Simulation summary

formula & space group & system & theory & remark & surface energy γ [J/m²] \\
\hline
HfGe$_{2}$F$_{8}$(201) & C2/m & - & r²SCAN+rVV10 & - & 0.16 \\
Ti2Fe4BeAl & P4/mmm & (100) surface & DFT-r2SCAN & - & 2.01 \\
Mg$_{4}$W$_{13}$Ru$_{12}$(310) & I$\bar{4}$3m & - & DFT-r2SCAN & - & 2.80 \\
ZnBe$_{2}$SeS$_{2}$(310) & Cmc2$_{1}$ & - & r²SCAN+rVV10 & - & 0.66 \\
LaLuSi$_{2}$Se$_{6}$(0001) & R3 & - & DFT-r2SCAN & - & 0.03 \\
Nb$_{3}$SeS$_{3}$(101) & Cm & - & r²SCAN+rVV10 & - & 0.62 \\
NaMgZnAlTe$_{4}$(101) & I$\bar{4}$ & - & DFT-r2SCAN & may be polar & 0.40 \\
Mg$_{3}$Ni$_{2}$(201) & P4/mbm & ISPIN = 1 & DFT-r2SCAN & - & 1.04 \\
ZnIn11N12 & P31m & (10-10) surface & DFT-r2SCAN & - & 1.48 \\
FeCoAl$_{2}$(310) & I4/mmm & - & DFT-r2SCAN & - & 2.52 \\
MnAlSi(001) & I4mm & ISPIN = 1 & DFT-r2SCAN & may be polar & 2.20 \\
Rb$_{2}$CuSbSe$_{4}$(100) & I$\bar{4}$ & - & DFT-r2SCAN & - & 0.20 \\
Zr2Ni2H5 & Amm2 & (102) surface, no spin & DFT-r2SCAN & - & 1.44 \\
Fe6Ga5 & C2/m & (001) surface & DFT-r2SCAN & - & 1.62 \\
Sr5W3O14 & Aea2 & (100) surface & DFT-r2SCAN & - & 0.93 \\
ScCo3Al6Si2 & P6/mmm & (0001) surface & DFT-r2SCAN & - & 1.02 \\
Ag$_{2}$MgGeSe$_{4}$(101) & I$\bar{4}$ & - & DFT-r2SCAN & may be polar & 0.39 \\
Ni$_{48}$Ag$_{13}$Ge$_{17}$(0001) & P3 & - & DFT-r2SCAN & - & 0.83 \\
Ni13Pd2 & P-1 & (02-1) surface & DFT-r2SCAN & - & 2.12 \\
CoPt$_{2}$Sn$_{3}$(21$\bar{3}$0) & P6$_{3}$/mmc & - & DFT-r2SCAN & - & 1.19 \\
Y$_{2}$ThSiON$_{4}$(021) & Cmc2$_{1}$ & - & DFT-r2SCAN & - & 1.37 \\
IrSn$_{2}$(331) & Fm$\bar{3}$m & - & DFT-r2SCAN & - & 0.97 \\
Zr$_{2}$Se(310) & Pnnm & - & r²SCAN+rVV10 & - & 1.60 \\
tetranickel nitride(100) & Pm$\bar{3}$m & - & DFT-r2SCAN & - & 1.70 \\
KTlAl$_{2}$As$_{4}$S$_{10}$(010) & P1 & - & DFT-r2SCAN & - & 0.38 \\
YSc2Ge6SbTe12 & C2/m & (001) surface & DFT-r2SCAN & may be polar & 0.30 \\
In4PbBi3 & I4/mcm & (110) surface & r²SCAN+rVV10 & - & 0.55 \\
Li3DyAs2 & P-3m1 & (0001) surface & DFT-r2SCAN & may be polar & 0.85 \\
PdSn$_{2}$(110) & Fm$\bar{3}$m & - & DFT-r2SCAN & - & 0.65 \\
lithium metaarsenate(11$\bar{2}$0) & R3c & - & DFT-r2SCAN & - & 0.83 \\
Ga20Sn5O39Te & Cm & (20-1) surface & DFT-r2SCAN & - & 0.84 \\
SrYNiGa3 & I-4m2 & (001) surface, no spin & DFT-r2SCAN & - & 0.31 \\